Within r2SCAN+rVV10, a free-standing (111) film of 3 cation layers cut from monoclinic (P21/c) ZrO2 (bare) (remark: not checked against measurements) is found to have a surface energy per unit area (mean of both faces) of 1.54 J m-2, an energy measured from that of the bulk P21/c monoclinic structure of 791.5 meV per cation and a magnitude of the vacuum-level offset between the two faces of 0.00 eV.